First-principles data

[r2SCAN] FeRh2Ir (I4/mmm): Fe 3d partial density of states at the Fermi level per eV per Fe atom = 0.46, Rh 4d partial density of states at the Fermi level per eV per Rh atom = 0.48, Ir 5d partial density of states at the Fermi level per eV per Ir atom = 0.53
[r2SCAN] Fe2GaAl (I4/mmm): Fe 3d partial density of states at the Fermi level per eV per Fe atom = 0.54, Ga 4s partial density of states at the Fermi level per eV per Ga atom = 0.010, Ga 4p partial density of states at the Fermi level per eV per Ga atom = 0.14, Al 3p partial density of states at the Fermi level per eV per Al atom = 0.14
[r2SCAN+rVV10] Tl2ScPaSe4 (P2/m): Tl 6s partial density of states at the Fermi level per eV per Tl atom = 0.007, Tl 6p partial density of states at the Fermi level per eV per Tl atom = 0.18, Sc 3d partial density of states at the Fermi level per eV per Sc atom = 0.83, Pa 6d partial density of states at the Fermi level per eV per Pa atom = 0.36, Pa 5f partial density of states at the Fermi level per eV per Pa atom = 1.44, Se 4p partial density of states at the Fermi level per eV per Se atom = 0.056
[r2SCAN] Y2Co5GaB2 (P4/mbm): Y 4d partial density of states at the Fermi level per eV per Y atom = 0.27, Co 3d partial density of states at the Fermi level per eV per Co atom = 0.32, Ga 4s partial density of states at the Fermi level per eV per Ga atom = 0.009, Ga 4p partial density of states at the Fermi level per eV per Ga atom = 0.081, B 2p partial density of states at the Fermi level per eV per B atom = 0.14
[r2SCAN] Pt4CuGa (C2/m): Pt 5d partial density of states at the Fermi level per eV per Pt atom = 0.46, Cu 3d partial density of states at the Fermi level per eV per Cu atom = 0.24, Ga 4s partial density of states at the Fermi level per eV per Ga atom = 0.053, Ga 4p partial density of states at the Fermi level per eV per Ga atom = 0.16
[r2SCAN] ScTi4N5 (Immm): Sc 3d partial density of states at the Fermi level per eV per Sc atom = 0.24, Ti 3d partial density of states at the Fermi level per eV per Ti atom = 0.72, N 2p partial density of states at the Fermi level per eV per N atom = 0.095
[r2SCAN] Mg8AuAl2 (Immm): Au 5d partial density of states at the Fermi level per eV per Au atom = 0.037, Al 3p partial density of states at the Fermi level per eV per Al atom = 0.53
[r2SCAN] ScIr2Si2 (I4/mmm): Sc 3d partial density of states at the Fermi level per eV per Sc atom = 0.73, Ir 5d partial density of states at the Fermi level per eV per Ir atom = 0.29, Si 3p partial density of states at the Fermi level per eV per Si atom = 0.18
[r2SCAN] Y5Rh2Te (I4/mcm): Y 4d partial density of states at the Fermi level per eV per Y atom = 0.98, Rh 4d partial density of states at the Fermi level per eV per Rh atom = 0.42, Te 5s partial density of states at the Fermi level per eV per Te atom = 0.011, Te 5p partial density of states at the Fermi level per eV per Te atom = 0.11
[r2SCAN] Hf2VMn3 (R-3m): Hf 5d partial density of states at the Fermi level per eV per Hf atom = 0.42, V 3d partial density of states at the Fermi level per eV per V atom = 0.30, Mn 3d partial density of states at the Fermi level per eV per Mn atom = 0.67
[r2SCAN] La2Rh5Sb2 (P4/mmm): La 5d partial density of states at the Fermi level per eV per La atom = 0.32, La 4f partial density of states at the Fermi level per eV per La atom = 0.047, Rh 4d partial density of states at the Fermi level per eV per Rh atom = 0.37, Sb 5s partial density of states at the Fermi level per eV per Sb atom = 0.032, Sb 5p partial density of states at the Fermi level per eV per Sb atom = 0.23
[r2SCAN] Ag3Au4Al2 (C2/m): Ag 4d partial density of states at the Fermi level per eV per Ag atom = 0.038, Au 5d partial density of states at the Fermi level per eV per Au atom = 0.063, Al 3p partial density of states at the Fermi level per eV per Al atom = 0.33